| compound | case | method | remark | result |
|---|---|---|---|---|
| W substituting for In near the a-Al2O3/a-In3GaZn2O8 interface | distance from interface 1 into the amorphous In3GaZn2O8: 0.3 Å | TASK | one site in one model; one charge is only metastable; the glass itself may hold the carrier; the same calculation in HSE06 missed its lab check | transition level above valence band of amorphous In3GaZn2O8 (+3/+2) 2.12 eV |
| O_i point defect near the interface of a-HfO2 on a-In3GaZn2O8 | in amorphous HfO2, 2.8 Å away from interface 1, relaxed coordination 3 × Hf + 1 × O in charge state +2 and 3 × Hf in charge state -2 | TASK | one site in one model; the glass itself may hold the carrier; includes a wider rearrangement of the stack; the defect moves or rebonds away from this site; the same calculation in HSE06 missed its lab check | transition level above valence band of amorphous In3GaZn2O8 (0/-2) 0.24 eV |